When AlGa2Sr (Pnma, orthorhombic) is calculated with PET-OMat-S (machine-learned potential), the mean atomic volume is 23 Å3/atom.

When AsAu6Cs2Rb4Sb3 (Pm, monoclinic) is calculated with N12 (remark: doubtful), the electron effective mass m* is 0.31 m_0.

We ran r²SCAN on the (1 1 0) MoV2 surface (I4/mmm, tetragonal) (film thickness 10.6 Å) and found that its electron work function is 4.7 eV.

We ran HSE on the (0 0 1) Au2La3Si4 surface (C2/m, monoclinic) (film thickness 8.3 Å) and found that its electron work function is 3.9 eV.

When LiO2Ru (Pnnm, orthorhombic) is calculated with LAK, the DOS within ~0.4 eV of EF is 0.433 states/eV per atom.

We ran GGA-PBEsol on the (0 0 1) F2O4Pb2S surface (C2/c, monoclinic) (film thickness 16.4 Å) and found that its IP is 5.7 eV.

We ran MS1 on the Ru_Co defect (next to 9 Co and 3 Ni) in AlCo2Ni (R3m, rhombohedral) (doped with 25% ruthenium) and found that its DOS within ~0.4 eV of EF is 0.744 states/eV per atom, its spin polarization near the Fermi level is -6.94 %, its net magnetic moment of the simulation cell (spin only) is 5.224 μ_B and its max. atomic spin moment ms is 1.780 μ_B.

We ran HSE on Au2PdZn3Zr3 (P-62m, hexagonal) and found that its DOS within ~0.4 eV of EF is 0.514 states/eV per atom.